According to MACE-MPA-0 (machine-learned potential), YCuGe (space group P63mc) has a G_VRH of 44.12 GPa, a modulus of elasticity (Hill average) of 111.8 GPa, an elastic stiffness c11 of 179.0 GPa, an elastic stiffness c12 of 54.24 GPa, an elastic stiffness c13 of 66.26 GPa and an elastic stiffness c33 of 71.35 GPa.
According to SevenNet-l3i5 (machine-learned potential), BaPb2SnTe4 (space group P2/m, monoclinic) has a G_VRH of 17.09 GPa, a modulus of elasticity (Hill average) of 43.50 GPa, a polycrystalline Poisson's ratio ν (Hill average) of 0.273, a polycrystalline longitudinal sound velocity of 2.877 km s⁻¹, a transverse wave speed cT in a polycrystalline solid of 1.609 km s⁻¹ and a Debye temperature (elastic) of 159.8 K.
At the MACE-MPA-0 (machine-learned potential) level, Zr2Ge (space group I4/mcm, tetragonal) shows a G_VRH of 74.23 GPa, a modulus of elasticity (Hill average) of 183.1 GPa, an elastic stiffness c11 of 202.7 GPa, an elastic stiffness c12 of 71.78 GPa, an elastic stiffness c13 of 73.79 GPa and an elastic stiffness c33 of 186.8 GPa.
At the MACE-MPA-0+D3(BJ) (machine-learned potential) level, Be2Mg2SeTe3 (space group P-4m2, tetragonal) shows a G_VRH of 7.65 GPa, a modulus of elasticity (Hill average) of 21.89 GPa, an elastic stiffness c11 of 82.75 GPa, an elastic stiffness c12 of 21.95 GPa, an elastic stiffness c13 of 47.35 GPa and an elastic stiffness c33 of 95.35 GPa.
According to PET-OMat-S (machine-learned potential), Fe2NiGa (space group F-43m, cubic) has a G_VRH of 74.26 GPa, a modulus of elasticity (Hill average) of 193.8 GPa, an elastic stiffness c11 of 208.3 GPa, an elastic stiffness c12 of 143.8 GPa, an elastic stiffness c44 of 128.3 GPa and a polycrystalline Poisson's ratio ν (Hill average) of 0.305.
At the PET-OMAD-S (machine-learned potential) level, Mg5Sc3 (space group I4/mmm, tetragonal) shows a G_VRH of 17.40 GPa, a modulus of elasticity (Hill average) of 46.09 GPa, an elastic stiffness c11 of 89.37 GPa, an elastic stiffness c12 of 0.13 GPa, an elastic stiffness c13 of 42.70 GPa and an elastic stiffness c33 of 44.50 GPa.
According to PET-OMat-S (machine-learned potential), Ti3ZnC (space group P63/mmc, hexagonal) has a G_VRH of 64.01 GPa, a modulus of elasticity (Hill average) of 161.9 GPa, an elastic stiffness c11 of 234.0 GPa, an elastic stiffness c12 of 60.97 GPa, an elastic stiffness c13 of 72.69 GPa and an elastic stiffness c33 of 163.1 GPa.
According to PET-OMAD-S (machine-learned potential), osmium monoboride (OsB) (space group P-6m2, hexagonal) has a G_VRH of 187.6 GPa, a modulus of elasticity (Hill average) of 477.0 GPa, an elastic stiffness c11 of 563.7 GPa, an elastic stiffness c12 of 194.3 GPa, an elastic stiffness c13 of 241.9 GPa and an elastic stiffness c33 of 670.7 GPa.
At the DFT-HSE06 level, BaCaAu2P2 (space group P-3m1) shows a G_VRH of 40.21 GPa, a modulus of elasticity (Hill average) of 100.9 GPa, an elastic stiffness c11 of 155.7 GPa, an elastic stiffness c12 of 52.80 GPa, an elastic stiffness c13 of 34.58 GPa and an elastic stiffness c33 of 90.79 GPa.
At the PET-OMat-S (machine-learned potential) level, Hf4GaPbAs6 (space group I-42m, tetragonal) shows a G_VRH of 47.50 GPa, a modulus of elasticity (Hill average) of 123.4 GPa, an elastic stiffness c11 of 219.3 GPa, an elastic stiffness c12 of 25.08 GPa, an elastic stiffness c13 of 60.53 GPa and an elastic stiffness c33 of 189.5 GPa.
At the PET-OMat-S (machine-learned potential) level, Ni3Zn3Ge (space group R-3m, rhombohedral) shows a G_VRH of 39.15 GPa, a modulus of elasticity (Hill average) of 106.6 GPa, an elastic stiffness c11 of 219.9 GPa, an elastic stiffness c12 of 106.3 GPa, an elastic stiffness c13 of 71.07 GPa and an elastic stiffness c33 of 222.0 GPa.
According to DFT-PBEsol, Zn2Sn2PAs3 (space group C2, monoclinic) has a G_VRH of 34.38 GPa, a modulus of elasticity (Hill average) of 87.39 GPa, a highest Gamma-point phonon wavenumber of the calculated cell of 320.6 cm⁻¹, a polycrystalline Poisson's ratio ν (Hill average) of 0.271, a polycrystalline longitudinal sound velocity of 4.529 km s⁻¹ and a transverse wave speed cT in a polycrystalline solid of 2.539 km s⁻¹.
According to SevenNet-0 (machine-learned potential), Ni2AuSi (space group P4/mmm, tetragonal) has a G_VRH of 37.32 GPa, a modulus of elasticity (Hill average) of 104.7 GPa, an elastic stiffness c11 of 247.8 GPa, an elastic stiffness c12 of 130.5 GPa, an elastic stiffness c13 of 157.9 GPa and an elastic stiffness c33 of 228.2 GPa.
At the PET-OMat-S (machine-learned potential) level, chalcopyrite AuInTe2 shows a G_VRH of 15.27 GPa, a modulus of elasticity (Hill average) of 40.87 GPa, an elastic stiffness c11 of 54.09 GPa, an elastic stiffness c12 of 35.59 GPa, an elastic stiffness c13 of 36.43 GPa and an elastic stiffness c33 of 55.03 GPa.
At the DFT (LDA) level, As4Te4SeS (space group P2/m, monoclinic) shows a G_VRH of 25.83 GPa, a modulus of elasticity (Hill average) of 64.12 GPa, a polycrystalline Poisson's ratio ν (Hill average) of 0.241, a polycrystalline longitudinal sound velocity of 3.522 km s⁻¹ and a transverse wave speed cT in a polycrystalline solid of 2.056 km s⁻¹.
At the DFT-PBEsol level, K2RbIrH6 (space group Fm-3m, cubic) shows a G_VRH of 13.95 GPa, a modulus of elasticity (Hill average) of 35.81 GPa, an elastic stiffness c11 of 62.35 GPa, an elastic stiffness c12 of 10.23 GPa, an elastic stiffness c44 of 8.93 GPa and a highest Gamma-point phonon wavenumber of the calculated cell of 2131 cm⁻¹.
At the MACE-MPA-0 (machine-learned potential) level, ZnPSe (space group Pmn21, orthorhombic) shows a G_VRH of 18.63 GPa, a modulus of elasticity (Hill average) of 49.53 GPa, a polycrystalline Poisson's ratio ν (Hill average) of 0.330, a polycrystalline longitudinal sound velocity of 3.931 km s⁻¹, a transverse wave speed cT in a polycrystalline solid of 1.982 km s⁻¹ and a Debye temperature (elastic) of 241.9 K.
According to PET-OMAD-S (machine-learned potential), magnesium sulfide (MgS) (space group Pmmn, orthorhombic) has a G_VRH of 13.70 GPa, a modulus of elasticity (Hill average) of 36.89 GPa, a polycrystalline Poisson's ratio ν (Hill average) of 0.346, a polycrystalline longitudinal sound velocity of 5.500 km s⁻¹, a transverse wave speed cT in a polycrystalline solid of 2.667 km s⁻¹ and a Debye temperature (elastic) of 308.1 K.
According to SevenNet-0 (machine-learned potential), Na3SeO4F (space group P-43m, cubic) has a G_VRH of 12.81 GPa, a modulus of elasticity (Hill average) of 34.61 GPa, an elastic stiffness c11 of 50.39 GPa, an elastic stiffness c12 of 32.85 GPa, an elastic stiffness c44 of 16.51 GPa and a polycrystalline Poisson's ratio ν (Hill average) of 0.351.
At the DFT-PBEsol level, ScInNb2O8 (space group P2) shows a G_VRH of 64.43 GPa, a modulus of elasticity (Hill average) of 171.9 GPa, a highest Gamma-point phonon wavenumber of the calculated cell of 798.9 cm⁻¹, a ΔE_mix vs. P2/c InNbO4 and P2/c ScNbO4 of 4.466 meV/atom, a polycrystalline Poisson's ratio ν (Hill average) of 0.334 and a polycrystalline longitudinal sound velocity of 6.827 km s⁻¹.
At the PET-OMAD-S (machine-learned potential) level, Cu4SnGeS6 (space group Cm, monoclinic) shows a G_VRH of 26.54 GPa, a modulus of elasticity (Hill average) of 71.49 GPa, a highest Gamma-point phonon wavenumber of the calculated cell of 364.9 cm⁻¹, a ΔE_mix vs. Imm2 Cu2GeS3 and Imm2 Cu2SnS3 of 2.933 meV/atom, a polycrystalline Poisson's ratio ν (Hill average) of 0.347 and a polycrystalline longitudinal sound velocity of 4.899 km s⁻¹.
At the PET-MAD-S 1.6 (machine-learned potential) level, CsNbS2 (space group P-6m2, hexagonal) shows a G_VRH of 44.75 GPa, a modulus of elasticity (Hill average) of 112.2 GPa, an elastic stiffness c11 of 145.5 GPa, an elastic stiffness c12 of 49.89 GPa, an elastic stiffness c13 of 31.59 GPa and an elastic stiffness c33 of 164.9 GPa.
According to PET-MAD-S 1.6 (machine-learned potential), CuAgCdSnS4 (space group I-4, tetragonal) has a G_VRH of 17.07 GPa, a modulus of elasticity (Hill average) of 46.88 GPa, an elastic stiffness c11 of 75.12 GPa, an elastic stiffness c12 of 58.08 GPa, an elastic stiffness c13 of 54.17 GPa and an elastic stiffness c33 of 70.92 GPa.
At the MACE-MPA-0 (machine-learned potential) level, SrAgZnGa (space group R3m, rhombohedral) shows a G_VRH of 19.53 GPa, a modulus of elasticity (Hill average) of 50.22 GPa, an elastic stiffness c11 of 79.13 GPa, an elastic stiffness c12 of 33.37 GPa, an elastic stiffness c13 of 18.84 GPa and an elastic stiffness c33 of 58.79 GPa.
According to PET-OMat-S (machine-learned potential), W2IrRh5 (space group Amm2, orthorhombic) has a G_VRH of 151.9 GPa, a modulus of elasticity (Hill average) of 390.4 GPa, a highest Gamma-point phonon wavenumber of the calculated cell of 254.6 cm⁻¹, a ΔE_mix vs. P63/mmc WIr3 and P63/mmc WRh3 of -7.533 meV/atom, a polycrystalline Poisson's ratio ν (Hill average) of 0.285 and a polycrystalline longitudinal sound velocity of 5.710 km s⁻¹.
According to DFT-PBEsol, Cu3ScAl2O6 (space group C2/m) has a G_VRH of 67.18 GPa, a modulus of elasticity (Hill average) of 177.8 GPa, a highest Gamma-point phonon wavenumber of the calculated cell of 733.3 cm⁻¹, a ΔE_mix vs. R-3m CuAlO2 and R-3m CuScO2 of 31.96 meV/atom, a polycrystalline Poisson's ratio ν (Hill average) of 0.323 and a polycrystalline longitudinal sound velocity of 7.210 km s⁻¹.
According to MACE-MPA-0 (machine-learned potential), Ca2HfVSb4 (space group P2/m, monoclinic) has a G_VRH of 22.60 GPa, a modulus of elasticity (Hill average) of 58.52 GPa, a polycrystalline Poisson's ratio ν (Hill average) of 0.295, a polycrystalline longitudinal sound velocity of 3.569 km s⁻¹, a transverse wave speed cT in a polycrystalline solid of 1.925 km s⁻¹ and a Debye temperature (elastic) of 212.9 K.
According to PET-MAD-S 1.6 (machine-learned potential), Lu2CS (space group P63/mmc, hexagonal) has a G_VRH of 94.18 GPa, a modulus of elasticity (Hill average) of 221.0 GPa, an elastic stiffness c11 of 233.2 GPa, an elastic stiffness c12 of 49.95 GPa, an elastic stiffness c13 of 48.20 GPa and an elastic stiffness c33 of 256.8 GPa.
According to PET-MAD-S 1.6 (machine-learned potential), In3AlAs3Sb (space group R3m) has a G_VRH of 24.57 GPa, a modulus of elasticity (Hill average) of 64.04 GPa, an elastic stiffness c11 of 89.09 GPa, an elastic stiffness c12 of 37.10 GPa, an elastic stiffness c13 of 32.99 GPa and an elastic stiffness c33 of 104.7 GPa.
According to DFT-PBEsol, LaRhF6 (space group R-3, rhombohedral) has a G_VRH of 11.53 GPa, a modulus of elasticity (Hill average) of 22.68 GPa, an elastic stiffness c11 of 18.13 GPa, an elastic stiffness c12 of -8.43 GPa and an elastic stiffness c13 of 8.53 GPa.
At the DFT-PBEsol level, copper gallium sulfide (CuGaS2) (space group P63/mmc, hexagonal) shows a G_VRH of 19.84 GPa, a modulus of elasticity (Hill average) of 54.79 GPa, an elastic stiffness c11 of 98.96 GPa, an elastic stiffness c12 of 40.31 GPa and an elastic stiffness c13 of 48.84 GPa.
According to PET-MAD-S 1.6 (machine-learned potential), Ca2Au2AsBi (space group P3m1, trigonal) has a G_VRH of 23.61 GPa, a modulus of elasticity (Hill average) of 61.34 GPa, an elastic stiffness c11 of 122.2 GPa, an elastic stiffness c12 of 72.86 GPa, an elastic stiffness c13 of 29.52 GPa and an elastic stiffness c33 of 42.57 GPa.